Simulation summary

LDA predicts that a (001) surface slab of AgIrMoW (~10 Å thick, indexed on the ordered crystal's axes, outermost Mo replaced by Ta) has an E_vac − EF of 4.20 eV. r2SCAN+rVV10 predicts that the (0001) C40 niobium disilicide surface [P6222] (8.8 Å thick layer) (remark: doubtful: it includes the strain energy of another functional's geometry) has a specific surface energy of 2.61 J/m^2. MACE-MPA-0 (machine-learned potential) gives Rh5Ru3 [Pmm2] a heat of formation of 0.02 eV per atom. r²SCAN gives the (100) Ag3Mg3Zn2 surface [Immm] (8.3 Å thick layer) (remark: doubtful) a D(E) averaged from about 0.2 eV below to about 0.2 eV above EF of 0.220 states/eV per atom.